Computed values

| formula | case | functional | remark | residual Sb vacancy count | residual Te vacancy count |
|---|---|---|---|---|---|
| diantimony tritelluride | Te recoil, Bi2Te3-type, 3 Sb nearest neighbours, 140 atoms, 0 K, lattice fixed at r2SCAN+rVV10, PKA launched about 3° off [000-1], 121° away from a bonded neighbour, passing 2.2 Å from the Sb atom lying 4.8 Å ahead, one run with an 10.9 eV PKA | r2SCAN molecular dynamics | an atom ends near the limit at which its site counts as vacant | 0.00 | 0.00 |